First-principles data

According to r2SCAN, tetragonal Bi2Pt6Sc (I4mm) has a magnetic moment of 0.00 μB/atom. According to r2SCAN, tetragonal Bi2MgSe4 (P4_122) has a formation energy of -0.66 eV/atom. According to r2SCAN, the (20-1) surface of V5S8 (C2/m) has an adsorption energy of whole H2O in r2SCAN of -0.72 eV. According to r2SCAN+rVV10, cinnabar (HgS) (P3221) has a bulk modulus of 25 GPa. In the lab, it shows a bulk modulus of 19.4 GPa (α (cinnabar), 298 K). According to r2SCAN, monoclinic Li47O24Tc (Pm) has a formation energy of -1.80 eV/atom. According to r2SCAN+rVV10, CuBe2AlTe4 (I-4) has a formation energy of -0.42 eV/atom. At the r2SCAN level, the orthorhombic CuN5Ta2Zn2(010) surface (Cmc2_1) shows a surface energy of 1.49 J/m2. According to r2SCAN, Na2Ti4Nb4VN11 (R-3m) (remark: the magnetic order is undecided) has a largest atomic moment of 1.45 μB, a magnetisation of 0.00 T and a size of the spin polarisation at Fermi level of 0.00 %. According to RPBE, the (111) surface of NiPtSi2 (P21/m) (remark: on (111), nearest to Ni) has a barrier to splitting gaseous H2 in RPBE of 0.03 eV, a barrier to splitting adsorbed H2 in RPBE of 0.21 eV and a transition-state energy for splitting H2 in RPBE of 0.00 eV. At the r2SCAN level, triclinic Hf3O12Y4 (P-1) shows a density of 7.20 g/cm³, an energy above competing phases of -16 meV/atom and a cohesive energy of 7.54 eV/atom. According to r2SCAN+rVV10, monoclinic B13Li3N14 (Pm) has a formation energy of -1.27 eV/atom. At the r2SCAN level, trigonal NbPd2Rh3 (P-3m1) shows a magnetic moment of 0.00 μB/atom. According to r2SCAN, hexagonal AlGd3NiO7 (P6_3) has a density of 7.46 g/cm³, an energy above competing phases of 46 meV/atom and a cohesive energy of 6.54 eV/atom. At the r2SCAN level, gamma-CuI shows a density of 5.79 g/cm³, an energy above competing phases of 22 meV/atom and a cohesive energy of 2.77 eV/atom. Measurements on CuI (F-43m) find a density of 5.63 g/cm³ (298 K) and a cohesive energy of 2.66 eV per atom (heats of formation). At the HSE06 level, rhombohedral F3Sn (R-3) shows a calculated band gap of 4.48 eV. At the G0W0 from r2SCAN level, trigonal AlC3NSi3 (P3m1) shows a calculated least direct gap by G0W0 with spin-orbit coupling of 4.68 eV and a calculated excess of the least direct gap over the band gap by G0W0 with spin-orbit coupling of 1.24 eV. At the r2SCAN level, the tetragonal Au6Ta8W7(001) surface (I4/mmm) shows a surface energy of 1.70 J/m2. According to r2SCAN, cubic Cr3MgN4 (Pm-3m) has a calculated band gap of 0.00 eV. According to HSE06, trigonal GeO6Sn2 (P321) has a magnetic moment of 0.00 μB/atom. According to r2SCAN+rVV10, SbO(AsO4) (Pnma) has an electron effective mass of 0.34 m_e. At the r2SCAN level, RhCu12Ga3 (P4/mmm) shows a volume of 12.1 Å³/atom. According to PBEsol, the (001) surface of Cr3Ir2Au2 (I4/mmm) has a surface energy of 1.07 J/m2. According to HSE06, Sr3Ta4O12F2 (R-3m) has a calculated least direct gap of 5.26 eV. According to r2SCAN, the (102) surface of Fe6CoPd (P4/mmm) has a surface energy of 2.37 J/m2.